First-principles data

Calculations on Sc3Pd2Zn3 (P-62m) with DFT-PBEsol yield a bulk modulus of 95 GPa.